hafnium silicate [Cmmm, no. 65], (010) facet, 9.8-Å-thick slab by DFT-PBEsol => surface energy 1.53 J/m²
NbReSi4 [P-1, no. 2] by DFT-PBE => density of states within about 0.4 eV of the Fermi level 0.207 states/eV per atom
PtPdSi2 [Pmn2_1, no. 31], (010) facet, 11.1-Å-thick slab by vdW-DF => surface energy 1.39 J/m²
Zr2GeSiS2 [P-4m2, no. 115], neutral V_Zr center, 24 atoms per supercell, pure elements as reference by MS2 (remark: doubtful: it includes the strain energy of another functional's geometry) => formation energy 4.50 eV
CNH6F [R3m, no. 160], free-standing 2D crystal, 3 layers thick by PBE+D3(BJ) => cleavage energy 0.58 J/m²
VTiSi2 [Cmmm, no. 65], Mn_V center, substituted fraction x = 1/8 by DFT (r2SCAN) => density of states within about 0.4 eV of the Fermi level 0.631 states/eV per atom, spin polarisation near the Fermi level 0.75 %, net spin moment of the cell 2.88 μB, largest spin moment on one atom 2.949 μB
Co3NiHfZrSi4 [P2, no. 3] by DFT-PBEsol => density 7.816 g/cm³, mean distance to the nearest neighbour 2.345 Å, lattice constant a 5.232 Å, lattice constant b 5.233 Å, lattice constant c 5.459 Å, β of the conventional cell 118.6 °
LiSbSe2, Cl substituting for Se (6-fold site) in a sheet, 1 in 16 by DFT-PBEsol (remark: doubtful) => work function 4.50 eV
Cd2YBiO4Br2 [Pm, no. 6] by revPBE (remark: doubtful) => hole mass (harmonic mean over directions) 1.732 m_e
B4AsN3 [P-43m, no. 215] by DFT (LDA) => transverse speed of sound in a polycrystal 7.566 km/s, elastic Debye temperature 1265 K
ZnSnP2 [P-4m2] by DFT-PBE => lattice constant a 4.042 Å, lattice constant c 5.683 Å
Mg2ZnO3 [P-3m1, no. 164], neutral V_O center (next to 6 Mg), in-plane biaxial strain of +1.2%, (0001) orientation (pseudocubic {111}), 24-atom simulation cell by HSE06@PBE => calculated widest gap near the Fermi level 2.142 eV, calculated gap between filled and empty levels 2.093 eV
Ti2SiGe [C2/m, no. 12] by DFT-PBEsol (remark: doubtful: it includes the strain energy of another functional's geometry) => formation energy -0.56 eV per atom
Hf3ZrP4I4 [P3m1, no. 156] by PBE+D3(BJ) => elastic constant C33 48.05 GPa, elastic constant C44 14.26 GPa, highest zone-centre vibration of the computed cell 329.4 cm⁻¹, energy of mixing from ZrPI and HfPI in the P3m1 structure 0.213 meV/atom, Poisson's ratio (Hill average) 0.203
Ce2SnSiO8 [I-4m2, no. 119] by SevenNet-l3i5 (machine-learned potential) => bulk modulus 137 GPa
SnGeSTe [Cm], (010) surface, 8.4 Å film by DFT (r2SCAN) => calculated band gap 1.01 eV
zincblende aluminum phosphide, (110) facet, 13.6-Å-thick slab by DFT (r2SCAN) => ionization potential 6.00 eV
ScGaYAlN4 [Pm, no. 6], neutral Y_Sc center, 32 atoms per supercell, pure elements as reference by DFT-PBEsol => formation energy 0.46 eV
rutile magnesium fluoride [P4_2/mnm, no. 136] by HSE06@PBE => calculated band gap 9.34 eV [experiment: band gap = 12.2 eV]
Pb2SSe [P4/nmm, no. 129], (100) facet, 6.4-Å-thick slab by DFT-PBEsol => ionization potential 4.52 eV
HfVGe [I4/mmm, no. 139] by PET-MAD-S 1.6 (machine-learned potential) => volume 16.4 Å³ per atom
In2Ga2SSe3 [P3m1], neutral In interstitial, under -0.5% of biaxial strain in the (0001) plane, 32-atom cell, from the pure elements by PBE+D3 (remark: doubtful: it includes the strain energy of another functional's geometry) => formation energy 1.63 eV
HfS2, sheet by DFT-PBEsol => electron affinity 5.27 eV
orthorhombic cadmium stannate, neutral O_i center, supercell size: 28 atoms by DFT-PBEsol => largest shift of a host atom 0.711 Å